Computed values

formula  case  method  remark  harmonic ΔG_ads at 200 °C, 10 Pa [eV]  harmonic ΔG_ads at 300 °C, 10 Pa [eV]  harmonic ΔG_ads at 400 °C, 10 Pa [eV]
Al(iPr-amd)(CH3)2 adsorbed on Al/Co-terminated CoAl(110)  iPr-amd: N,N'-diisopropylacetamidinate  r2SCAN+rVV10//rev-vdW-DF2  the same calculation in rev-vdW-DF2 missed its lab check on binding energies; the slab's lower magnetic state isn't used  0.10  0.47  0.82
CF₂CCHCCF on the Al-terminated (001) surface of θ-phase CuAl₂  -  optB88-vdW//rev-vdW-DF2  the same calculation in rev-vdW-DF2 missed its lab check on binding energies  -3.14  -2.81  -2.49